glassy InGaZnO4, reaction Ga-O + H2 → Ga-H + H-O of one molecule with one Ga-O bond, at one 2.13 Å bond picked for a low transition state, with the attacked Ga bonded to 5 O, and the leaving O to 2 Zn, 1 In and 1 Ga at angles of 93°, 121° and 129° to the bond by rev-vdW-DF2 on r2SCAN+rVV10 geometries (remark: not checked against measurements; a learned potential made the glass; the search is unsure in glasses with a metal) => energy of the molecule beside the bond before it reacts (relative to the free gas and the empty glass) 0.63 eV
bare RuAl(110), Cl atom (in Cl4W; bonded to W; one of 2 alike) of reacted WCl6 (split into Cl4W (on Al and Ru) and 2 × Cl (on Al and Ru)), coverage 1.00 per nm² by RPBE ΔSCF on r2SCAN+rVV10 geometries (remark: its lab check passed, but had no case like this; other products may be lower) => core-level Cl 2p3/2 binding energy (from the Fermi level, calibrated to one measured line) 198.68 eV
alpha-quartz O2Si, C–F complex (C_O–F_i), in its lowest form at each charge by hybrid DFT (HSE06) (remark: not checked against measurements) => transition level above valence band (0/-1) 5.57 eV, pressure coefficient of the transition level's height above the valence band (0/-1) 10 meV/GPa, pressure coefficient of the transition level's depth below the conduction band (0/-1) 95 meV/GPa
amorphous indium-zinc oxide (1:1 In:Zn), Zn atom (bonded to 4 O at 1.96 to 2.06 Å), defect-free, quenched sample 3 by LAK on r2SCAN geometries (remark: such values missed their lab check; a learned potential made the glass) => quadrupole coupling C_Q of ⁶⁷Zn 18.4 MHz
wurtzite Al0.67Sc0.33N with 8.33% Be on the cation sublattice and 8.33% O on the anion sublattice, stress-free, one quasi-random Al28Sc16Be4N44O4 cell, single domain by r2SCAN+rVV10 (remark: not checked against measurements; functionals disagree widely) => piezoelectric constant e33 2.55 C/m²
4H-SiC in P63mc, S on C's site, on the 2b site with 4 Si neighbours at a mean 1.88 Å, with the pure elements as reservoirs by hybrid DFT (HSE06) (remark: not checked against measurements) => formation energy with Fermi level in mid gap 1.93 eV, most stable charge with Fermi level in mid gap 2 e, formation energy with Fermi level at valence band top (charge +2) -1.21 eV
a free-standing (101) film of 8 cation layers cut from polar orthorhombic (Pca21) ZrO2, polar axis c, with 3 H2O taken up on each face per 37 Å² cell by r2SCAN+rVV10 (remark: not checked against measurements; it may have no barrier to the lower form; only metastable) => mean bond length in cation layer 7 (counted from the polarization's positive face) 2.145 Å, mean bond length in cation layer 8 (counted from the polarization's positive face) 2.134 Å
amorphous In-Ga oxide (In:Ga = 2:1), Ga atom (bonded to 5 O; 3.30 Å from the defect) at an O vacancy (charge 0; the missing O was bonded to 2 In and 1 Ga; nearest metals In at 1.7 Å, In at 1.7 Å, Ga at 2.6 Å, Ga at 3.1 Å and Ga at 3.3 Å) by DFT (r2SCAN) (remark: such values missed their lab check; a learned potential made the glass; it may ionize in a larger cell) => quadrupole coupling C_Q of ⁷¹Ga -23.6 MHz, field-gradient asymmetry η 0.81